Calculated properties

According to LAK, lithium incorporated on the tungsten sublattice (LiW) in tungsten(VI) oxide (space group P4/nmm) (sublattice concentration 1/8) (remark: doubtful: it includes the strain energy of another functional's geometry) has an energy of substitution of 12.10 eV. At the DFT-PBEsol level, a substitutional palladium atom (PdTi) in hcp titanium (sublattice concentration 1/36) shows an energy of substitution of -0.88 eV. According to DFT-r2SCAN, gallium incorporated on the indium sublattice (GaIn) (next to 4 As) in AlIn₅P₄As₂ (space group P4̄m2) (sublattice concentration 1/20) has an energy of substitution of -0.13 eV. According to DFT-PBEsol, nitrogen incorporated on the oxygen sublattice (NO) (next to 2 Cu) in CuYO₃ (space group Pbcm) (sublattice concentration 1/24) has an energy of substitution of 4.03 eV. According to DFT-HSE06, boron incorporated on the carbon sublattice (BC) (next to 6 W) in W₂NbC₃ (space group P6̄m2) (sublattice concentration 1/12) has an energy of substitution of 1.02 eV. At the rVV10 level, scandium incorporated on the antimony sublattice (ScSb) in SnSb₂Te₄ (space group R3̄m) (sublattice concentration 1/8) shows an energy of substitution of -2.53 eV. At the DFT-PBEsol level, silicon incorporated on the gallium sublattice (SiGa) (next to 3 As and 1 P) in ordered In₀.₂₅Ga₀.₇₅P₀.₂₅As₀.₇₅ (space group Pmm2) (sublattice concentration 1/12) (remark: doubtful) shows an energy of substitution of 1.31 eV. According to DFT-r2SCAN, gold incorporated on the cadmium sublattice (AuCd) (site 1 of 4) in Zn₂Cd₄S₅Se (space group P3m1) (sublattice concentration 1/12) has an energy of substitution of 2.13 eV. At the DFT-r2SCAN level, chlorine incorporated on the selenium sublattice (ClSe) (next to 1 Mg and 3 Sc) in Sc₄YMgSe₈ (space group R3m) (sublattice concentration 1/16) shows an energy of substitution of 0.38 eV. At the PET-OMat-S (machine-learned potential) level, V substituting for W in MgWRh6 (space group P4/mmm) (1 in 4) shows an energy of substitution of -0.15 eV. At the DFT-r2SCAN level, germanium incorporated on the silicon sublattice (GeSi) in gamma-yttrium pyrosilicate (sublattice concentration 1/8) shows an energy of substitution of 3.83 eV. At the PET-OMat-S (machine-learned potential) level, iridium incorporated on the platinum sublattice (IrPt) in AlPdPt₂ (space group P4/mbm) (sublattice concentration 1/16) shows an energy of substitution of 0.74 eV. At the rVV10 level, bismuth incorporated on the selenium sublattice (BiSe) (site 7 of 7) in ordered Hf₀.₇₅Zr₀.₂₅S₀.₂₅Se₁.₇₅ (space group P3m1) (sublattice concentration 1/21) shows an energy of substitution of 2.77 eV. At the MACE-MPA-0 (machine-learned potential) level, indium incorporated on the zinc sublattice (InZn) (next to 4 Te) in ordered Hg₀.₅Zn₀.₅Se₀.₅Te₀.₅ (space group P4̄m2) (sublattice concentration 1/8) shows an energy of substitution of 0.59 eV. At the MACE-MPA-0 (machine-learned potential) level, selenium incorporated on the sulfur sublattice (SeS) (site 1 of 2) in CBTS (space group P3₁21) (sublattice concentration 1/12) shows an energy of substitution of 0.14 eV. At the DFT-PBEsol level, boron incorporated on the nitrogen sublattice (BN) in ULiN₂ (space group I4₁/amd) (sublattice concentration 1/16) shows an energy of substitution of 4.04 eV. At the PET-OMat-S (machine-learned potential) level, antimony incorporated on the tin sublattice (SbSn) (site 3 of 3) in Sn₂CuAu (space group P1̄) (sublattice concentration 1/12) (remark: doubtful) shows an energy of substitution of 0.30 eV. According to rev-vdW-DF2, Zr substituting for Ti in TiTa2Nb5 (space group I4/mmm) (1 in 4) (remark: doubtful: it includes the strain energy of another functional's geometry) has an energy of substitution of 0.18 eV. According to MACE-MPA-0 (machine-learned potential), bismuth incorporated on the tellurium sublattice (BiTe) (site 6 of 7) in ordered Zr₀.₇₅Ti₀.₂₅Se₀.₂₅Te₁.₇₅ (space group P3m1) (sublattice concentration 1/21) (remark: doubtful: it includes the strain energy of another functional's geometry) has an energy of substitution of 1.48 eV. At the DFT-r2SCAN level, iridium incorporated on the vanadium sublattice (Ir_V) in A15 PdV₃ (space group Pm3̄n) (sublattice concentration 1/24) shows an energy of substitution of -0.87 eV. At the PET-OMat-S (machine-learned potential) level, vanadium incorporated on the molybdenum sublattice in rhombohedral molybdenum diboride (sublattice concentration 1/8) shows an energy of substitution of -0.57 eV. According to DFT-r2SCAN, mercury incorporated on the aluminum sublattice (HgAl) (site 1 of 2) in D022 titanium trialuminide (sublattice concentration 1/27) has an energy of substitution of 1.41 eV. According to optPBE-vdW, gallium incorporated on the aluminum sublattice (GaAl) in AlCuAg₂ (space group P4mm) (sublattice concentration 1/8) (remark: doubtful: it includes the strain energy of another functional's geometry) has an energy of substitution of 0.38 eV. At the MACE-MPA-0 (machine-learned potential) level, lanthanum incorporated on the tantalum sublattice (LaTa) (site 1 of 2) in 6R-tantalum diselenide (sublattice concentration 1/8) (remark: doubtful: it includes the strain energy of another functional's geometry) shows an energy of substitution of -0.14 eV.